Computed values

- (001)-oriented FeB-type TiSi surface [Pnma], film 9.9 angstroms in thickness: PET-OMat-S (machine-learned potential) γ_surf 2.31 J m⁻²
- α-quartz SiO2 [P3121], (0001) surface, 7.4 Å film: HSE06@PBE ionisation energy 9.83 eV; vs measured: SiO2 (amorphous): ionisation energy 9.4 eV
- Sn₅Ge₁₁ [Pmm2], As_Ge (site 3 of 7), 9.09% As doping: PBEsol (remark: doubtful) near-Fermi-level density of states (DOS, window half-width ≈ 0.4 eV) 0.198 states/eV per atom
- (111)-oriented Cu3Au-type Pt₃Zn surface, film 11.2 angstroms in thickness: PBE calculated Eg 0.00 eV
- (001)-oriented Au₄Ag surface [Immm], film 22.1 angstroms in thickness: PBE+D3(BJ) (remark: doubtful: it includes the strain energy of another functional's geometry) γ_surf 1.49 J m⁻²
- Fe₃CoPdNi [Amm2]: AM05 near-Fermi-level density of states (DOS, window half-width ≈ 0.4 eV) 0.959 states/eV per atom, spin polarization near the Fermi level -57.18 %, maximum local spin moment 2.812 μ_B
- MoSeTe [P3̄m1], 2D sheet, 2-layer: PBE+D3(BJ) electron effective mass 0.57 m_0
- tsumgallite (HGaO₂), (010)-oriented surface, film 4.5 angstroms in thickness: PBEsol conduction band minimum below the vacuum level 5.69 eV
- TaNbO₅ [Pm], neutral Nbᵢ, (001) biaxial strain ε = +1% (indexed on the ordered crystal's axes), 28 atoms per cell: PBEsol (remark: doubtful) net spin magnetization integrated over the cell 0.265 μ_B, maximum local spin moment 0.070 μ_B
- GeS, 2D sheet: PBE conduction band minimum below the vacuum level 3.31 eV
- HfTa4C5 [R-3m], neutral C vacancy (site 1 of 3), 40-atom cell: r²SCAN near-Fermi-level density of states (DOS, window half-width ≈ 0.4 eV) 0.296 states/eV per atom
- Ta₄Nb₂C₃ [Cm]: PBE (remark: doubtful: it includes the strain energy of another functional's geometry) enthalpy of formation -0.59 eV per atom
- (110)-oriented Li₂PdGa surface [F4̄3m], film 12.8 angstroms in thickness: PBE γ_surf 0.99 J m⁻²
- delta′-NbN [P6₃/mmc], Cl_N, 1 out of 18: optB88-vdW near-Fermi-level density of states (DOS, window half-width ≈ 0.4 eV) 0.232 states/eV per atom
- TiZrS₂Se₂ [P3̄m1], neutral Oᵢ, 24 atoms per supercell: rev-vdW-DF2 near-Fermi-level density of states (DOS, window half-width ≈ 0.4 eV) 0.336 states/eV per atom
- Pt2Si3 [P63/mmc]: PW91 near-Fermi-level density of states (DOS, window half-width ≈ 0.2 eV) 0.292 states/eV per atom